Computed values

Crystal	Case	Functional	Remark	Result
an O vacancy near the interface of orthorhombic Hf0.5Zr0.5O2(100) on amorphous Al2O3	5.1 Å into the amorphous Al2O3 from interface 1, at a site bonded to 3 Al	hybrid DFT (HSE06)	one site in one model; a metastable level; a nearby site is lower; a lower state of another sort isn't counted; a lower structure may be missing; this method missed its lab check	trap level Et(+2/+1) referenced to EV of orthorhombic Hf0.5Zr0.5O2 4.59 eV; ε(+2/+1) below the CBM of orthorhombic Hf0.5Zr0.5O2 0.97 eV; Et − Ev (+2/+1), a-Al2O3 4.08 eV; CTL (+2/+1) depth below the a-Al2O3 CBM 1.36 eV
O interstitial near the o-Hf0.5Zr0.5O2(100)/a-SiO2 interface	0.4 Å into the orthorhombic Hf0.5Zr0.5O2 from interface 2, bonded to 1 Hf + 1 Si + 1 Zr at charge +2, bonded to 1 Hf + 1 Si + 1 Zr at charge -2	TASK	one site in one model; a metastable level in HSE06; the defect moves or rebonds away from this site; the same calculation in HSE06 missed its lab check	trap level Et(0/-1) referenced to EV of orthorhombic Hf0.5Zr0.5O2 2.58 eV; trap level Et(-1/-2) referenced to EV of orthorhombic Hf0.5Zr0.5O2 0.81 eV